Q: What does r²SCAN+rVV10 give for P2Sr2Zn (Cmc21)?
A: The density is 4.02 g/cm³, the energy above competing phases is -51 meV/atom and the cohesive energy is 3.65 eV/atom.

Q: What does r²SCAN+U give for CsFeO8S2 (P-3)?
A: The net moment is 0.00 μB per atom.

Q: What does an optimally tuned hybrid with spin-orbit coupling give for orthorhombic N2SiZn?
A: The computed band gap is 5.50 eV.

Q: What does r2SCAN meta-GGA give for Ag5In2 (101) (Cccm)?
A: The surface energy is 0.80 J/m².

Task: estimate the r2SCAN meta-GGA result for Al2CuRu (P4/mmm).
Answer: net moment 0.00 μB per atom

Task: estimate the r²SCAN+rVV10 result for As2Sc3Se (01-13) (P-3m1).
Answer: surface energy 0.99 J/m²

Q: What does r²SCAN+U give for B16Ni7O32Pb (C2)?
A: The volume is 8.1 Å³ per atom.

Q: What does r²SCAN+U give for HfV3O9 (Cc) (remark: the magnetic order is undecided)?
A: The largest atomic moment is 0.58 μB, the magnetisation is 0.05 T and the lead of parallel spins over the best other order is 0.0 meV per magnetic atom.